Formula & Space group & Case & Method & Remark & Result \\
\hline
the gas-phase dissociative ionization e⁻ + NbO(OH)3 → Nb(OH)3⁺ + O + 2 e⁻ & - & - & CCSD(T)//ωB97X-D3(BJ) & not checked against measurements & thermochemical threshold at 0 K 14.27 eV \\
HCHO on Mo(321) & - & - & rev-vdW-DF2 & - & shortest interfacial C–Mo bond, adsorbate C to surface Mo 2.31 angstrom; shortest interfacial H–Mo bond, adsorbate H to surface Mo 2.14 angstrom; shortest interfacial O–Mo bond, adsorbate O to surface Mo 2.09 angstrom; maximum C-H bond length within the adsorbate 1.14 angstrom; C-O bond length of the adsorbed species 1.45 angstrom \\
β-gallia & C2/m & vacancy–vacancy complex (V(O)–V(O)), O sites with 3 Ga ligands, mean bond length 1.91 Å, and 3 Ga ligands, mean bond length 1.87 Å, net spin moment 0 μB when the charge is +2 and 1 μB when it is +1 & DD-r2SCAN & one charge is never the lowest (negative U); the host also self-traps holes; such values missed their lab check & PL band width W(0 K) for hole capture by the +1 state 0.48 eV \\
formation of Mo(NH3)* and Br* from Mo(NH3)Br* on the Mo/N-terminated β-Mo2N(001) slab & - & - & r2SCAN+rVV10//rev-vdW-DF2 & the same calculation in rev-vdW-DF2 missed its lab check & Ea from the adsorbed reactant 0.19 eV \\
amorphous InGaZnO4 of low density (5.24 g/cm³) & - & Zn atom (neighbours O at 1.89, 1.93, 2.16 and 2.24 Å; nearest metal Ga at 2.70 Å; 2.95 Å from the defect) at an O vacancy (charge +2; the missing O was bonded to 1 In, 1 Ga and 1 Zn; nearest metals In at 2.5 Å, Zn at 2.7 Å, Ga at 2.8 Å, Zn at 3.0 Å and In at 3.1 Å) & r2SCAN ΔSCF & not checked against measurements; a learned potential made the glass; without the cell's charged background, about 0.2 eV higher per unit of positive charge & ΔEB(Zn 2p) with respect to the pristine-film Zn average 1.08 eV \\
amorphous HfO2 (6.7 OH nm⁻²) with co-adsorbed MoCl4 and Cl from MoCl5 dissociation & - & reaction MoCl4* + H2 → MoHCl3* + HCl, 1.19 nm² surface unit cell, gas-phase pressure of 10 Pa & transition-state theory on optB88-vdW//r2SCAN+rVV10 & not checked against measurements; one patch of a glass that a learned potential made & log10 of the site-normalized net reaction rate in s⁻¹ at 150 °C, with competing channels neglected -11.5; log10 of the site-normalized net reaction rate in s⁻¹ at 250 °C, with competing channels neglected -8.5; log10 of the site-normalized net reaction rate in s⁻¹ at 350 °C, with competing channels neglected -6.6; log10 of the site-normalized net reaction rate in s⁻¹ at 450 °C, with competing channels neglected -5.3 \\
the gas-phase protolysis MoCp(CO)2(NO) + CH3OH → Mo(CH3O)(CO)2(NO) + CpH & - & - & transition-state theory with Eckart tunneling on ωB97M-V//ωB97X-D3(BJ) & this method missed its lab check on rates & log₁₀ of the rate coefficient in cm³ molecule⁻¹ s⁻¹ at 100 °C in the high-pressure limit -33.7; log₁₀ of the rate coefficient in cm³ molecule⁻¹ s⁻¹ at 200 °C in the high-pressure limit -29.7; log₁₀ of the rate coefficient in cm³ molecule⁻¹ s⁻¹ at 300 °C in the high-pressure limit -27.0; log₁₀ of the rate coefficient in cm³ molecule⁻¹ s⁻¹ at 400 °C in the high-pressure limit -25.1 \\
α-quartz silicon dioxide & - & phosphorus–nitrogen complex (P(Si)–N(O)), defect charge +1, C1 point symmetry & RPBE at r2SCAN's lattice & - & ⟨d(P–O)⟩ over 3 O neighbors of the defect P 1.558 angstrom; nitrogen–phosphorus bond distance in the defect center 1.622 angstrom \\
α-aluminium oxide & R-3c & hydrogen–magnesium complex (H(i)–Mg(Al)), charge +1, spin 1/2, about C1 symmetry, nucleus: O with 3 Al at 1.88 to 1.99 Å, with the most spin & hybrid DFT (HSE06) & this charge is never the stable one & integrated p spin density inside the atomic PAW sphere 0.642 electrons \\
PtCl⁻ + CO channel of dissociative attachment to PtCl(CO) in the gas phase & - & - & B2GP-PLYP-D3(BJ)//ωB97X-D3(BJ) & not checked against measurements & thermochemical threshold at 0 K 0.40 eV \\
MnP-type NiSi with its (010) face coated by a thin layer of melt-quenched TiN & - & 44×10¹⁴ atoms/cm² in the layer, 2-sample average, 114 Å² lateral cell & LAK + Boltzmann transport & the same calculation in r2SCAN missed its lab check on pure metals; a learned potential made the layer; so thin a layer can crystallize, which makes the result depend on the cell; a lower electronic state was found but not used & diffusivity of surface scattering, 1 - p (0 if perfectly specular) 0.903; excess resistivity × film thickness per surface, thick-film limit, mean over current directions 19.65 μΩ cm nm; resistivity increase due to surface scattering times film thickness, per surface, for thick films carrying current along [100] 15.36 μΩ cm nm; resistivity increase due to surface scattering times film thickness, per surface, for thick films carrying current along [001] 23.94 μΩ cm nm \\
the reaction Ru(C6H6)(chd)* → Ru(cyclo[CCHCHCHCHCH])(chd)* + H* on Al-terminated RuAl(100) & - & chd: 1,3-cyclohexadiene & RPBE//rev-vdW-DF2 & the barrier may be too low, as DFT didn't follow the whole path & TS energy vs. gas-phase reactant 1.39 eV \\